Formula & Symmetry & System & Functional & Remark & Computed E_g [eV] & experimental value \\
\hline
TiSiC₂ & Pmn2₁, #31 & - & hybrid DFT (HSE06) & - & 1.8 & - \\
TlCdRhCl₆ & P312, #149 & -0.5% isotropic strain within the (101̄0) plane & HISS+SOC & - & 3.8 & - \\
K₃Ta₂BiO₉ & P3̄m1, #164 & - & MVS & - & 2.5 & - \\
wurtzite MnO & - & - & hybrid DFT (HSE06) & not the ground state; doubtful & 0.4 & MnO (manganosite, Fm-3m): band gap = 3.6 eV \\